Computed values

Crystal & Space group & Theory & Energy of formation [eV per atom] \\
\hline
Ag4P2S7 & C2/c & DFT-r2SCAN & -0.3 \\
GaMn$_{3}$Cr$_{2}$ & #164 & DFT-r2SCAN & -0.1 \\
Co2MnY2 & #71 & DFT-r2SCAN & -0.1 \\
Ti$_{2}$Li$_{2}$Sb$_{2}$O & #139 & DFT-r2SCAN & -1.3 \\
Zn$_{2}$SrN$_{2}$ & #164 & DFT-HSE06 & -0.3 \\
Ba$_{2}$GeSe & #63 & DFT-r2SCAN & -1.5 \\
zircon-type YAsO$_{4}$ & - & DFT-r2SCAN & -2.6 \\
Cu$_{4}$Li$_{5}$P$_{6}$ & #71 & DFT-r2SCAN & -0.5 \\
IrNiCa & #74 & DFT-r2SCAN & -0.4 \\
AlFeNa$_{2}$Si$_{4}$O$_{12}$ & #5 & r2SCAN+U & -2.9 \\
AgMg$_{2}$Sc & #216 & DFT-r2SCAN & -0.1 \\
V$_{3}$In$_{12}$NiO$_{28}$ & #44 & DFT-r2SCAN & -1.9 \\